Computed values

Crystal & Symmetry & Case & Functional & Density of states within about 0.4 eV of the Fermi level [states/eV per atom] \\
\hline
Au8Al & C2/m & neutral C interstitial, 27-atom cell & v2-sregTM & 0.305 \\
Ti$_{2}$LaSrO$_{6}$ & I-42m & - & DFT-r2SCAN & 0.293 \\
CuIrCa$_{2}$N & P4/mmm & neutral point defect $\mathrm{V_{Cu}}$, 30-atom cell & r²SCAN+SOC & 0.366 \\
SrBa$_{3}$As & R-3m & point defect $\mathrm{La_{Ba}}$, 1 in 21 & DFT-r2SCAN & 1.050 \\
GaAg$_{7}$Au$_{3}$ & P3 & point defect $\mathrm{Ni_{Ag}}$ (next to 7 Ag, 2 Au and 2 Ga), 1 in 21 & DFT-HSE06 & 0.243 \\
Sc4Zr & C2/m & - & AM05 & 1.585 \\
LaAu4Ga3 & P4/mmm & Pb substituting for Ga (5-fold site), 1 in 12 & DFT-HSE06 & 0.365 \\
BiLa$_{6}$Sb$_{3}$Te$_{2}$ & P-1 & - & DFT-HSE06 & 0.309 \\